First-principles data

* tetragonal Co3Ge4RuY2 [P-4m2]: GGA-PBEsol stiffness matrix element C33 218.0 GPa, stiffness matrix element C44 78.54 GPa, highest spin magnetic moment among all atomic sites 0.354 Bohr magnetons, ν (Hill average) 0.298, longitudinal sound velocity vl (polycrystalline) 5.350 km/s, polycrystalline shear wave velocity 2.870 km/s
* Mg4LaIn3 [P4/mmm]: GGA-PBEsol stiffness matrix element C33 74.26 GPa, stiffness matrix element C44 28.91 GPa, ν (Hill average) 0.278, longitudinal sound velocity vl (polycrystalline) 4.108 km/s, polycrystalline shear wave velocity 2.278 km/s, elastic-constant Debye temperature TD 255.9 K
* trigonal HfO6SrTe [P312]: GGA-PBEsol stiffness matrix element C33 94.20 GPa, stiffness matrix element C44 38.87 GPa, ν (Hill average) 0.298, longitudinal sound velocity vl (polycrystalline) 4.991 km/s, polycrystalline shear wave velocity 2.679 km/s, elastic-constant Debye temperature TD 363.9 K
* trigonal BrRhTe [P3m1]: LDA stiffness matrix element C33 26.96 GPa, stiffness matrix element C44 12.53 GPa, ν (Hill average) 0.291
* hexagonal La3Si2Zn4 [P-62m]: HSE stiffness matrix element C33 127.9 GPa, stiffness matrix element C44 62.39 GPa, ν (Hill average) 0.315
* rhombohedral AsBa2GaPd6 [R-3m]: GGA-PBEsol stiffness matrix element C33 114.7 GPa, stiffness matrix element C44 16.63 GPa, ν (Hill average) 0.385, longitudinal sound velocity vl (polycrystalline) 3.858 km/s, polycrystalline shear wave velocity 1.667 km/s, elastic-constant Debye temperature TD 202.2 K
* rhombohedral Al3Ir3Si [R-3m], in the Co3Al3Si lattice: GGA-PBEsol stiffness matrix element C33 663.1 GPa, stiffness matrix element C44 140.1 GPa, ν (Hill average) 0.338, longitudinal sound velocity vl (polycrystalline) 6.895 km/s, polycrystalline shear wave velocity 3.411 km/s, elastic-constant Debye temperature TD 493.6 K
* SrPdF6 [R-3]: LDA stiffness matrix element C33 66.59 GPa, stiffness matrix element C44 21.68 GPa, ν (Hill average) 0.401, longitudinal sound velocity vl (polycrystalline) 3.665 km/s, polycrystalline shear wave velocity 1.491 km/s, elastic-constant Debye temperature TD 211.8 K
* ZrMoSi [I4/mmm]: GGA-PBEsol stiffness matrix element C33 337.6 GPa, stiffness matrix element C44 85.41 GPa, ν (Hill average) 0.377
* LaHfSbO6 [P312]: GGA-PBEsol stiffness matrix element C33 149.7 GPa, stiffness matrix element C44 57.88 GPa, ν (Hill average) 0.323, longitudinal sound velocity vl (polycrystalline) 5.525 km/s, polycrystalline shear wave velocity 2.826 km/s, elastic-constant Debye temperature TD 388.8 K
* ReSTe [P63mc]: optB88-vdW stiffness matrix element C33 57.53 GPa, stiffness matrix element C44 13.19 GPa, ν (Hill average) 0.298
* tetragonal Al2Mo2Ti [P4/mbm]: r²SCAN stiffness matrix element C33 314.3 GPa, stiffness matrix element C44 127.3 GPa, ν (Hill average) 0.233, longitudinal sound velocity vl (polycrystalline) 7.222 km/s, polycrystalline shear wave velocity 4.263 km/s, elastic-constant Debye temperature TD 564.4 K
* hexagonal CCdCsFO3 [P-6m2]: GGA-PBEsol stiffness matrix element C33 85.93 GPa, stiffness matrix element C44 15.76 GPa, ν (Hill average) 0.357, longitudinal sound velocity vl (polycrystalline) 4.164 km/s, polycrystalline shear wave velocity 1.964 km/s, elastic-constant Debye temperature TD 263.5 K
* Ag4Pt [R-3m]: GGA-PBEsol stiffness matrix element C33 222.8 GPa, stiffness matrix element C44 32.36 GPa, ν (Hill average) 0.366, longitudinal sound velocity vl (polycrystalline) 4.000 km/s, polycrystalline shear wave velocity 1.837 km/s, elastic-constant Debye temperature TD 243.8 K
* tetragonal B2PbS4 [I422]: GGA-PBEsol stiffness matrix element C33 159.5 GPa, stiffness matrix element C44 25.52 GPa, ν (Hill average) 0.273, longitudinal sound velocity vl (polycrystalline) 4.467 km/s, polycrystalline shear wave velocity 2.497 km/s, elastic-constant Debye temperature TD 312.1 K
* tetragonal Cl4Cs2I2Te [I4/m]: vdW-DF3-opt1 stiffness matrix element C33 18.41 GPa, stiffness matrix element C44 9.65 GPa, ν (Hill average) 0.312, longitudinal sound velocity vl (polycrystalline) 2.471 km/s, polycrystalline shear wave velocity 1.292 km/s, elastic-constant Debye temperature TD 131.9 K
* hexagonal CsS2Sc [P63/mmc], in the CsTmS2 lattice: GGA-PBEsol stiffness matrix element C33 75.69 GPa, stiffness matrix element C44 20.84 GPa, ν (Hill average) 0.211, longitudinal sound velocity vl (polycrystalline) 4.161 km/s, polycrystalline shear wave velocity 2.517 km/s, elastic-constant Debye temperature TD 274.6 K
* tetragonal AuNiSi2Zr [I-4m2]: HSE stiffness matrix element C33 279.6 GPa, stiffness matrix element C44 74.55 GPa, ν (Hill average) 0.328, longitudinal sound velocity vl (polycrystalline) 5.412 km/s, polycrystalline shear wave velocity 2.737 km/s, elastic-constant Debye temperature TD 368.8 K
* trigonal CoH6KZn [P312], in the RbZnCoH6 lattice: GGA-PBEsol stiffness matrix element C33 45.11 GPa, stiffness matrix element C44 5.66 GPa, ν (Hill average) 0.302, longitudinal sound velocity vl (polycrystalline) 4.298 km/s, polycrystalline shear wave velocity 2.290 km/s, elastic-constant Debye temperature TD 341.5 K
* tetragonal MoRu3Si2 [P4/mmm]: r²SCAN stiffness matrix element C33 464.0 GPa, stiffness matrix element C44 118.0 GPa, ν (Hill average) 0.297, longitudinal sound velocity vl (polycrystalline) 7.004 km/s, polycrystalline shear wave velocity 3.763 km/s, elastic-constant Debye temperature TD 530.7 K
* tetragonal Hf3In2Ta3 [I4mm]: r²SCAN stiffness matrix element C33 168.2 GPa, stiffness matrix element C44 93.48 GPa, ν (Hill average) 0.294, longitudinal sound velocity vl (polycrystalline) 4.028 km/s, polycrystalline shear wave velocity 2.174 km/s, elastic-constant Debye temperature TD 265.1 K
* trigonal ordered Mg0.25Cd0.5Hg0.25S [P3m1], in the MgCd2HgSe4 lattice: GGA-PBEsol stiffness matrix element C33 62.67 GPa, stiffness matrix element C44 16.88 GPa, ν (Hill average) 0.242, longitudinal sound velocity vl (polycrystalline) 3.617 km/s, polycrystalline shear wave velocity 2.110 km/s, elastic-constant Debye temperature TD 229.7 K
* tetragonal LaOSnSr2 [P4/mmm]: GGA-PBEsol stiffness matrix element C33 120.7 GPa, stiffness matrix element C44 38.66 GPa, ν (Hill average) 0.228, longitudinal sound velocity vl (polycrystalline) 4.345 km/s, polycrystalline shear wave velocity 2.579 km/s, elastic-constant Debye temperature TD 288.3 K
* trigonal CuNi7Sn8 [P-3m1]: GGA-PBEsol stiffness matrix element C33 204.4 GPa, stiffness matrix element C44 84.47 GPa, ν (Hill average) 0.311, longitudinal sound velocity vl (polycrystalline) 4.733 km/s, polycrystalline shear wave velocity 2.479 km/s, elastic-constant Debye temperature TD 321.5 K
* tetragonal Ni5PTl [P4/mmm]: GGA-PBEsol stiffness matrix element C33 286.8 GPa, stiffness matrix element C44 70.98 GPa, ν (Hill average) 0.325, longitudinal sound velocity vl (polycrystalline) 5.323 km/s, polycrystalline shear wave velocity 2.712 km/s, elastic-constant Debye temperature TD 392.1 K
* LaRuSn [P4/nmm]: GGA-PBEsol stiffness matrix element C33 110.4 GPa, stiffness matrix element C44 10.23 GPa, ν (Hill average) 0.336
* trigonal PtS6Sn2 [P-3m1]: rev-vdW-DF2 stiffness matrix element C33 27.71 GPa, stiffness matrix element C44 12.87 GPa, ν (Hill average) 0.240, directional harmonic mean hole mass ⟨1/mh*⟩⁻¹ 1.799 m0
* SrNiGa6 [P4/mmm]: GGA-PBEsol stiffness matrix element C33 134.7 GPa, stiffness matrix element C44 35.30 GPa, ν (Hill average) 0.283, longitudinal sound velocity vl (polycrystalline) 4.394 km/s, polycrystalline shear wave velocity 2.417 km/s, elastic-constant Debye temperature TD 306.2 K
* Ca2SF2 [P-3m1]: HSE stiffness matrix element C33 129.6 GPa, stiffness matrix element C44 49.35 GPa, ν (Hill average) 0.254, longitudinal sound velocity vl (polycrystalline) 6.589 km/s, polycrystalline shear wave velocity 3.787 km/s, elastic-constant Debye temperature TD 483.0 K
* trigonal Hf3Se2Te4 [P-3m1]: rVV10 stiffness matrix element C33 42.56 GPa, stiffness matrix element C44 12.54 GPa, ν (Hill average) 0.234
* rhombohedral F6PbSr [R-3]: GGA-PBEsol stiffness matrix element C33 117.7 GPa, stiffness matrix element C44 10.98 GPa, ν (Hill average) 0.321, longitudinal sound velocity vl (polycrystalline) 3.346 km/s, polycrystalline shear wave velocity 1.720 km/s, elastic-constant Debye temperature TD 240.6 K
* hexagonal AsLiSr [P63/mmc]: optPBE-vdW stiffness matrix element C33 63.70 GPa, stiffness matrix element C44 34.66 GPa, ν (Hill average) 0.173, longitudinal sound velocity vl (polycrystalline) 4.705 km/s, polycrystalline shear wave velocity 2.958 km/s, elastic-constant Debye temperature TD 335.7 K